Computed values

compound	space group	theory	mass per unit volume [g/cm³]	⟨dNN⟩ [angstrom]	unit-cell parameter a [angstrom]	average Cs-site bond length (12 nearest neighbors) [angstrom]
Cs1 Li1 O6 Ta2	Fm-3m	GGA-PBEsol	7.629	2.178	8.044	2.844